Simulation summary

Formula & Space group & System & Method & Remark & Isotropic ¹⁴N hyperfine coupling a [MHz] & Axial ¹⁴N hyperfine coupling b (A∥ = a + 2b) [MHz] & Quadrupole coupling eQVzz/h of ¹⁴N [MHz] & Net spin on the atom (in its Voronoi cell) [electrons] \\
\hline
beta-Si3N4 & P63/m & missing N atom neighboring Al substituting for Si, charge +1, spin 1/2, on the N site with 3 Si at a mean 1.73 Å, about Cs symmetry, nucleus: N with 3 Si at 1.69 to 1.77 Å, 1.69 Å from the atom with the most spin & DD-PBE0 on HSE06 geometries & this charge is never the stable one & 14.2 & 2.36 & -2.08 & 0.046 \\